## Ti6SiC2N2 [C2/m]
PET-MAD-S 1.6 (machine-learned potential) results
θD from the mean sound velocity: 773.2 K

## MnIn2SnO6 [R-3]
r2SCAN+rVV10 results
remark: not the ground state
density of states within about 0.4 eV of the Fermi energy: 0.137 states/eV per atom
spin polarization near EF: 98.41 %
maximum local spin moment: 4.402 μ_B

## HfAgGe2 [P4/nmm]
DFT-r2SCAN results
calculated Eg: 0.00 eV

## Fe3InSnPb [Amm2]
DFT-HSE06 results
volume per atom: 20.1 Å³/atom